Q: What does ωB97M-V/SMD//B3LYP-D4 give for Si–O scission (cluster: Si(CH<sub>3</sub>)<sub>3</sub>-OSiH<sub>3</sub>, model for: low-k OSG, etchant: HCl, solvent: water) (3 further explicit waters, etchant at 1 mol/L, its parts already together, direct path with no adduct) (remark: this method missed its lab check; the change with temperature is unreliable)?
A: The Gibbs free energy of activation ΔG‡ at 80 °C for the greatest climb from the reactants or any previously reached minimum is 95.6 kJ/mol and the log10 of the Eyring rate constant per bond (s⁻¹) at 80 °C and 1 M preassociated etchant is -1.3.

Q: What does r2SCAN+rVV10 give for the reaction Ta(NMe2)5 → Ta(NMe2)4* + NMe2* (dissociative adsorption) on Ru(0001) clean surface (1.01 nm² cell) (remark: not checked against measurements; other bonds change too)?
A: The reaction energy relative to the separated reactants is -2.54 eV.

Task: estimate the ωB97M-V/SMD//B3LYP-D4 with 12 explicit outer waters result for the aqueous equilibrium [Fe(H2O)6]³⁺ + C3H10N2 ⇌ [Fe(C3H11N2)(OH)(H2O)4]³⁺ + H2O (ligand, in any protonation state: 1,3-diaminopropane) (remark: this method missed its lab check; the method's mean absolute error on like measurements is 1.8 log units).
Answer: common logarithm of the equilibrium binding constant at 25 °C 9.1 and standard free energy of reaction (ΔG°_r, 25 °C) -51.9 kJ/mol

Task: estimate the r2SCAN+rVV10 result for single Li atom on freestanding pristine monolayer 1T-SnS<sub>2</sub> (at the transition state for passing through).
Answer: atom-to-midplane distance of the sheet 0.23 angstrom, Q<sub>B</sub>(Li) 0.86 e, r<sub>min</sub>(Li–S) 2.17 angstrom, r<sub>min</sub>(Li–Sn) 2.40 angstrom and deformation energy, E<sub>def</sub>, of the 2D sheet 2.44 eV

Q: What does r2SCAN meta-GGA give for tetragonal SnO<sub>2</sub> (P42/mnm) with 3.12% of the O atoms replaced by Cl (1.7×10²¹ cm⁻³) (periodic array of neutral dopants, at the undoped r2SCAN lattice, site symmetry mm2, no spin-orbit coupling) (remark: the same calculation in HSE06 missed its lab check; another form is close in energy, and other methods may prefer it)?
A: The theoretical E<sub>g</sub>(doped) − E<sub>g</sub>(undoped), taken between host-like band edges is -0.005 eV.

Task: estimate the PBEsol on r2SCAN+rVV10 geometries result for a free-standing (001) film of 6 cation layers cut from polar orthorhombic (Pca21) ZrO2 (polar axis c, at +1.5% biaxial strain, with 1 × (OH⁻ added on the positive face and H⁺ added on the negative face) per 27 Å² cell) (remark: not checked against measurements; rough, as the bare film leaves this phase).
Answer: reaction energy ΔE per +/− charge pair deposited on the surfaces of the adsorbate-free slab, with H<sub>2</sub>O as reactant (negative if downhill) -0.707 eV

Task: estimate the r2SCAN ΔSCF on r2SCAN+rVV10 geometries result for a Si atom (in C6H14NSi; bonded to N, and to 3 Rh of the surface) of reacted SiH3(NiPr2) (split into C6H14NSi (on Rh) and 3 × H (on Rh)) on clean Rh(111) surface (coverage 1.01 per nm²) (remark: its lab check passed, but had no case like this; other products may be lower).
Answer: binding energy of the Si 2p3/2 photoemission line (zero at the Fermi level, calibrated using one measured line) 99.30 eV

Q: What does RPBE on rescaled rev-vdW-DF2 geometries give for the Al(111) slab with a single P-for-Al substitution at 4.7 Å depth (remark: the same calculation in rev-vdW-DF2 missed its lab check on pure metals)?
A: The substitution energy E<sub>sub</sub> with PH<sub>3</sub> gas minus 3/2 H<sub>2</sub> as the P reservoir and solid Al as the Al reservoir is 0.63 eV.

Q: What does r2SCAN meta-GGA give for the Au–Sb complex (Au<sub>Si</sub>–Sb<sub>Si</sub>) in silicon (net spin 1 μB at charge +1 and 2 μB at charge 0) (remark: the spin is unsure; this method missed its lab check)?
A: The (0/+1) CTL above the VBM is 0.15 eV and the (0/+1) CTL below the CBM is 0.63 eV.

Task: estimate the r2SCAN+rVV10 result for the etch step HF(g) → F (on 1 Ga) + H (on 1 As) (HF splitting its H-F bond, starting over Ga and As) on pristine GaAs(110) (1.35 nm² cell) (remark: charges from the smooth valence density).
Answer: total Bader charge of the gas-derived atoms at the transition state -0.43 e and total Bader charge of the gas-derived atoms in the adsorbed product state -0.91 e

Q: What does r2SCAN+rVV10 give for cubic rocksalt (B1) GaN with zinc and molybdenum substituting 6.25% and 2.08% of the cations, respectively (stress-free, one quasi-random Ga44Zn3MoN48 cell) (remark: this method missed its lab check)?
A: The energy referenced to the wurtzite polymorph is 819.2 meV per formula unit.

Task: estimate the RPBE on rescaled r2SCAN geometries result for a free-standing 1.13 nm thick (110) film of copper dialuminide (I4/mcm) (11 atomic layers, both faces Al-terminated and cut 0.77 Å above the next Cu layer, 300 K, current along [001]) (remark: not checked against measurements).
Answer: G<sub>ball</sub>/W (ΔE<sub>F</sub> = -0.2 eV) 15.5 G₀/nm, G<sub>ball</sub>/W (ΔE<sub>F</sub> = -0.1 eV) 14.4 G₀/nm, G<sub>ball</sub>/W (ΔE<sub>F</sub> = +0.1 eV) 14.3 G₀/nm and G<sub>ball</sub>/W (ΔE<sub>F</sub> = +0.2 eV) 15.5 G₀/nm